r²SCAN + spin-orbit coupling run on Cu2HgGeSe3S in Cm, electrons (remark: The undoped crystal's own electrons and holes change the coefficient by 10 μV/K or more up to 10¹⁸ per cm³ at 300 K, up to 10¹⁹ at 600 K and up to 10¹⁹ at 900 K, and the second set's often at heavier doping and lower temperature too. Those values hang on the gap, and on giving electrons and holes the same relaxation time. r2SCAN usually makes a gap too narrow. HSE06 gives these bands a gap of 0.58 eV) finished: Seebeck coefficient at 600 K and a carrier concentration of 1e+18 cm⁻³ = -70 μV K⁻¹, Seebeck coefficient at 600 K and a carrier concentration of 1e+19 cm⁻³ = -103 μV K⁻¹, Seebeck coefficient at 600 K and a carrier concentration of 1e+20 cm⁻³ = -97 μV K⁻¹
DFT-r2SCAN run on CdSnP2 chalcopyrite finished: thermal-expansion term (dE_g/dT)_TE at room temperature = -0.09 meV/K, band gap shift due to zero-point lattice expansion = -25 meV, implicit (lattice dilation) shift of Eg at room temperature from its static-lattice value = -39 meV